Computed values

Compound & Space group & Method & Remark & Calculated band gap [eV] \\
\hline
rhombohedral RbBrF$_2$ & R$\bar{3}$m, rhombohedral & HSE06 & - & 4.6 \\
MgHg3Se4 & P-43m & GW (G0W0 from HSE06) & - & 1.1 \\
Hf4Bi3S & Pmmn & r2SCAN+rVV10 & - & 0.0 \\
rhombohedral SnInCo$_3$S$_2$ & R$\bar{3}$m, rhombohedral & HSE06 & - & 0.0 \\
C10H15N3OS & P-1 & HSE06 & - & 4.1 \\
monoclinic SnPdSr & P2$_1$/c, monoclinic & HSE06 & - & 0.0 \\
tetragonal Mn$_4$VTa$_5$ & P4/mmm, tetragonal & r2SCAN & - & 0.0 \\
monoclinic MoK$_3$F$_7$ & Cm, monoclinic & HSE06 & - & 3.9 \\
orthorhombic Tb$_2$SrO$_4$ & Pnma, orthorhombic & HSE06 & 4f levels left out & 5.2 \\
HfZrGe4 & Amm2 & r2SCAN & - & 0.0 \\
orthorhombic Nb$_2$LaN$_3$ & Immm, orthorhombic & HSE06 & - & 0.0 \\
Ta7Ir & Pm-3 & r2SCAN & - & 0.0 \\
tetragonal YbEu$_2$AsCl$_3$ & P4/mmm, tetragonal & HSE06 & - & 0.7 \\
tetragonal W$_2$V$_2$TaSi$_{10}$ & I4/mmm, tetragonal & r2SCAN & - & 0.0 \\
MgNiO2 & I41/amd & HSE06 & - & 5.0 \\
monoclinic TaTmEu$_2$O$_6$ & C2/m, monoclinic & HSE06 & 4f levels left out & 1.9 \\
Na2TlLaI6 & R3 & r2SCAN+rVV10 & - & 3.2 \\
monoclinic IrMgO$_4$ & P2$_1$/c, monoclinic & HSE06 & - & 0.8 \\
KCuZrCl6 & P-31c & r2SCAN+rVV10 & - & 1.2 \\
orthorhombic ZnLaCsSe$_3$ & Cmcm, orthorhombic & r2SCAN+rVV10 & - & 2.6 \\
C11H12Cl2 & P-1 & HSE06 & - & 5.2 \\
orthorhombic VAlZnO$_4$ & Imma, orthorhombic & r2SCAN+U & - & 1.2 \\
cubic Ag$_3$GeO$_4$ & P$\bar{4}$3n, cubic & HSE06 & - & 0.0 \\
trigonal AmNiAtO$_6$ & P312, trigonal & HSE06 & - & 0.4 \\
monoclinic Pd$_2$NaRb$_3$As$_2$ & Pm, monoclinic & HSE06 & - & 0.0 \\
rhombohedral Al$_6$PdLa$_2$Si$_4$ & R$\bar{3}$m, rhombohedral & r2SCAN & - & 0.0 \\
InCr2F6 & C2 & r2SCAN+U & - & 1.6 \\
BaIrBi2 & Cmcm & r2SCAN+rVV10 & - & 0.0 \\
tetragonal CaSr$_2$Br$_6$ & P4$_2$/mnm, tetragonal & HSE06 & - & 5.7 \\
cubic AlMn$_4$CuSe$_8$ & F$\bar{4}$3m, cubic & HSE06 & - & 0.0 \\
orthorhombic SnNiHo & Pnma, orthorhombic & r2SCAN & 4f levels left out & 0.0 \\
monoclinic LuRbP$_2$O$_7$ & P2$_1$/c, monoclinic & HSE06 & - & 6.9 \\